DFT-PBEsol run on tetragonal Al₂CS (I4̄2d, no. 122) finished: static dielectric constant = 10.7
DFT (r2SCAN) run on monoclinic Rb₂NaInCl₄ (P2/m, no. 10) finished: static dielectric constant = 11.7
DFT-PBEsol run on rhombohedral CsIBr₂ (R3̄m, no. 166) finished: static dielectric constant = 9.4
DFT (LDA) run on orthorhombic Lu₂InGaN₄ (Amm2, no. 38) finished: static dielectric constant = 11.5
DFT (r2SCAN) run on monoclinic BaSrBi₂S₅ (Cm, no. 8), under +1.2% shear between [100] and [010] finished: static dielectric constant = 52.3
DFT-PBEsol run on trigonal BeZn₅Te₆ (P3m1, no. 156) finished: static dielectric constant = 10.8
DFT-PBEsol run on RbTaF6 (Fm-3m), +3% uniaxial strain along [111] finished: static dielectric constant = 3.6
DFT-PBEsol run on cubic CdSc₂O₄ (Fd3̄m, no. 227) finished: static dielectric constant = 16.6